First-principles data

| formula | symmetry | case | functional | ¹³C hyperfine A-tensor eigenvalue closest to zero [MHz] | middle principal component of the carbon-13 HFC tensor (ordered by magnitude) [MHz] | largest-magnitude principal component of the carbon-13 HFC tensor [MHz] | core spin-polarisation contribution to the ¹³C Fermi contact term [MHz] |
|---|---|---|---|---|---|---|---|
| 4H-SiC | - | substitutional B on the Si site next to substitutional O on the C site (B_Si–O_C), 4H polytype, charge 0, spin 1/2, on the hexagonal site of C and the quasi-cubic site of Si, about Cs symmetry, nucleus: C with 4 Si at 1.88 to 1.90 Å, 4.4 Å from the atom with the most spin, mean of 2 alike | HSE06 | 24.1 | 24.1 | 26.7 | -0.25 |
| C | Fd-3m | F on C's site, charge -2, spin 1/2, about Cs symmetry, nucleus: C with 4 C at 1.53 to 1.55 Å, 3.7 Å from the atom with the most spin | HSE06 | 11.1 | 11.1 | 13.4 | -0.29 |